Computed values

Formula & Symmetry & Functional & E_f [eV per atom] \\
\hline
TiNiPd2Pt2 & Pmc21 & r2SCAN & -0.6 \\
LiUSnS4 & Imma & r²SCAN+rVV10 & -1.2 \\
Ni4CuIn & F-43m & r2SCAN & 0.1 \\
TlAgCuBr3 & P21/m & r²SCAN+rVV10 & -0.6 \\
ZnCo4O8 & C2/m & r²SCAN+U & -1.1 \\
TaNb2V & P4/mmm & r2SCAN & 0.0 \\
Sr2Mn2O4Te & Pnma & r2SCAN & -2.4 \\
KPuSiSe4 & P-1 & r²SCAN+rVV10 & -1.3 \\
TlMo3Te3 & P63/m & r²SCAN+rVV10 & -0.3 \\
Sc6Fe2Sn & Immm & r2SCAN & -0.2 \\
TaCuGe & Pnma & r2SCAN & -0.2 \\
CuMgP2O7 & P-1 & r²SCAN+U & -2.4 \\
Fe3Pu(BO3)4 & C2 & r²SCAN+U & -2.4 \\
K2Li2CeS4 & C2/m & r2SCAN & -1.7 \\
Ca3Y3MgTe8 & R-3m & r²SCAN+rVV10 & -1.7 \\
Cs3ReCl8 & P63mc & r²SCAN+rVV10 & -1.6 \\
RbCdPO4 & P21/m & r2SCAN & -2.2 \\
LaZrZn4 & P6/mmm & r2SCAN & -0.4 \\
SrYIn & P4/nmm & r2SCAN & -0.4 \\
Ni2PdS4 & Fd-3m & r2SCAN & -0.4 \\
Ca2(CN2)I2 & C2/m & r²SCAN+rVV10 & -1.4 \\
Ti6O11(OH)2 (hydrogen hexatitanate) & C2/m & r2SCAN & -3.0 \\
LiNi2O4 & Imma & r²SCAN+U & -1.2 \\
Zr5InPb3 & P63/mcm & r2SCAN & -0.4 \\